We ran OFR2 on HfPt2S2Se4 [P3m1] (ε_biax = -2.4% in the (0001) plane) and found that its theoretical VBM–CBM gap is 0.56 eV.